First-principles data

LuScS2Br2 (Pmm2), sheet, 2 layers | rVV10 (remark: doubtful) | ionization potential 6.82 eV
MgV2O4 (No. 141), Bi on the Mg site (Bi_Mg), 1 of 4 replaced | rVV10 (remark: not the ground state; doubtful: it includes the strain energy of another functional's geometry) | substitution energy 5.46 eV
TaMoS2Se2 (P3m1), neutral Mo interstitial, 36-atom cell, from the pure elements | r2SCAN+rVV10 (remark: doubtful: the cells may differ in a second way, such as a distortion that only some of them made, so their differences needn't come from the stated change) | energy of formation 2.76 eV
Na2BaSiSe4 (I-42m) | PET-OMat-S+D3(BJ) (machine-learned potential) | volume per atom 27.4 Å^3/atom